Calculated properties

C15 Ni2Sc by LDA (VWN) → density of states within about 0.2 eV of the Fermi level 0.726 states/eV per atom
PtPd2Tl (P4/mmm), +0.8% biaxial strain in the (001) plane by MS-B86bl → density of states within about 0.2 eV of the Fermi level 0.845 states/eV per atom, mean Fermi velocity 3.336 10⁵ m/s
ordered LaP0.8Sb0.2 (#71), on the lattice of La5As4Sb by DFT-r2SCAN → density of states within about 0.2 eV of the Fermi level 0.043 states/eV per atom
TlY3 (#221) by DFT (LDA) → density of states within about 0.2 eV of the Fermi level 1.350 states/eV per atom, mean Fermi velocity 2.550 10⁵ m/s
Pd8Mo (#139), +1.5% biaxial strain in the (001) plane by DFT-r2SCAN (remark: doubtful: the average over energy may be far from the value at the Fermi level itself, and can even change the other way) → density of states within about 0.2 eV of the Fermi level 0.812 states/eV per atom
PbCd4Te5 (#166) by DFT-HSE06 (remark: doubtful) → density of states within about 0.2 eV of the Fermi level 0.158 states/eV per atom
AlTi2N (#194) by DFT (LDA) → density of states within about 0.2 eV of the Fermi level 0.470 states/eV per atom
Li4HfSc5 (#123) by AM05 → density of states within about 0.2 eV of the Fermi level 1.540 states/eV per atom
Pt3AuZn4 (P4/mmm), +1% uniaxial strain along [100] by DFT-r2SCAN → density of states within about 0.2 eV of the Fermi level 0.227 states/eV per atom, energy relative to the unstrained cell 0.592 meV/atom, uniaxial stress, positive in tension 1.423 GPa
khatyrkite (CuAl2), -2.25% uniaxial strain along [100] by DFT-HSE06 (remark: doubtful: the k-mesh, or the interpolation on it, may be too coarse) → density of states within about 0.2 eV of the Fermi level 0.295 states/eV per atom
Bi5SiS4 (#87) by rMS-RPBEl → density of states within about 0.2 eV of the Fermi level 0.582 states/eV per atom
Pd3PtP (#12), -1% biaxial strain in the (001) plane by mBEEF → density of states within about 0.2 eV of the Fermi level 0.395 states/eV per atom, energy relative to the unstrained cell 3.471 meV/atom, mean in-plane stress, positive in tension -3.813 GPa
LiRh7 (#225) by DFT-r2SCAN → density of states within about 0.2 eV of the Fermi level 1.089 states/eV per atom, shear modulus (Hill average) 132.2 GPa, Young's modulus (Hill average) 335.4 GPa, elastic constant C11 358.6 GPa, elastic constant C12 182.9 GPa, elastic constant C44 174.0 GPa
Zr2Hf2C3O (#166), at 15 GPa by r2SCAN+SOC → density of states within about 0.2 eV of the Fermi level 0.272 states/eV per atom
Pb2In4RhLa2 (#139), on the lattice of La2RhIn4Ge2 by DFT-PBEsol → density of states within about 0.2 eV of the Fermi level 0.384 states/eV per atom, shear modulus (Hill average) 35.66 GPa, Young's modulus (Hill average) 96.41 GPa, elastic constant C11 172.8 GPa, elastic constant C12 81.24 GPa, elastic constant C13 67.18 GPa
Cd2Y (#63) by rVV10 → density of states within about 0.2 eV of the Fermi level 0.586 states/eV per atom